{"formula": "Mg single atom + V_S(top) + V_S(bottom), same column, in free-standing 1H-TaS2 monolayer", "xc": "r2SCAN+rVV10 on rev-vdW-DF2 geometries", "remark": "this method missed its lab check; noisy, as this method makes the sheet falsely magnetic", "depth of the deepest binding site below the free-atom energy (positive if bound) [eV]": 2.75, "E_TS − E_free atom for penetration through the sheet [eV]": -0.41, "most favorable site energy, adatom on the perfect sheet as reference [eV]": -0.07, "energy at the through-sheet saddle point with respect to an adatom on the defect-free sheet [eV]": 2.26}
{"formula": "one Ni atom on free-standing monolayer 1H-WS2 with two neighbouring S vacancies in the upper face", "xc": "RPBE on r2SCAN+rVV10 geometries", "remark": "the same calculation in r2SCAN+rVV10 missed its lab check", "depth of the deepest binding site below the free-atom energy (positive if bound) [eV]": 3.65, "E_TS − E_free atom for penetration through the sheet [eV]": 0.26, "most favorable site energy, adatom on the perfect sheet as reference [eV]": -1.27, "energy at the through-sheet saddle point with respect to an adatom on the defect-free sheet [eV]": 2.63}
{"formula": "single Co atom on freestanding 1T-TiS2 monolayer with two S vacancies at nearest sites on opposite faces", "xc": "HSE06+rVV10 on r2SCAN+rVV10 geometries", "remark": "the same calculation in r2SCAN+rVV10 missed its lab check; includes a lasting relaxation of the sheet; the empty opening is metastable", "depth of the deepest binding site below the free-atom energy (positive if bound) [eV]": 3.32, "E_TS − E_free atom for penetration through the sheet [eV]": -2.46, "most favorable site energy, adatom on the perfect sheet as reference [eV]": -0.11, "energy at the through-sheet saddle point with respect to an adatom on the defect-free sheet [eV]": 0.76}
{"formula": "single Ru atom on Se-deficient freestanding monolayer 1H-MoSe2, one Se atom removed from the top surface", "xc": "RPBE on r2SCAN+rVV10 geometries", "remark": "the same calculation in r2SCAN+rVV10 missed its lab check", "depth of the deepest binding site below the free-atom energy (positive if bound) [eV]": 4.03, "E_TS − E_free atom for penetration through the sheet [eV]": -1.29, "most favorable site energy, adatom on the perfect sheet as reference [eV]": -2.12, "energy at the through-sheet saddle point with respect to an adatom on the defect-free sheet [eV]": 0.62}